Simulation summary

- H interstitial at the interface of coherently strained Si0.5Ge0.5 on Si(001), distance from interface 1 7.4 Å into Si0.5Ge0.5, charge +1 structure bonded to 1 Ge + 1 Si, charge -1 structure bonded to 1 Si: DFT (r2SCAN) (remark: one site in one model; one charge is only metastable; the same calculation in HSE06 missed its lab check) thermodynamic charge transition level ε(0/-1) referenced to the Si0.5Ge0.5 valence band maximum -0.19 eV